Calculated properties

clean TiN(100) surface after addition of 11.2 H/nm², recoil ejection of TiH from the surface, outward-normal kick to the whole TiH group, 4 Ti-N and 1 Ti-H bonds to the surface, Ti 2.67 Å below the highest atom, 0.71 nm² cell, 0 K
functional: r²SCAN
mean titanium-nitrogen bond length to the surface before the kick: 2.10 Å
Ti–H internuclear separation for the bond holding it to the surface before the recoil is applied: 2.11 Å
intra-group Ti-H bond length in the unkicked structure: 1.83 Å
Q_Bader(group) before recoil: 1.14 e
Bader partial charge on the recoil titanium atom before it is kicked: 1.72 e
average Bader charge on the bonded H neighbours prior to recoil: -0.69 e